| compound | case | theory | remark | E_vac − E_VBM [eV] |
|---|---|---|---|---|
| Te2Se | sheet, two layers, parallel, Te over Se | r2SCAN+rVV10 | doubtful | 5.76 |
| PbAt2 | 2D sheet | SCAN+rVV10 | - | 6.10 |
| SiP | 2D sheet, 2L, parallel, top-layer P over bottom-layer Si | HSEsol | - | 6.00 |
| Sb2S2Te | 2D sheet, 2L, parallel, top-layer S over bottom-layer Te | r2SCAN+rVV10 | - | 5.98 |